Simulation summary

Ag4Al3Cu (110) in P2/m, No. 10 (4.9 Å film) was studied in EAM (force field) (remark: doubtful: the cells may differ in a second way, such as a distortion that only some of them made, so their differences needn't come from the stated change), where its surface energy equals 1.0 J/m².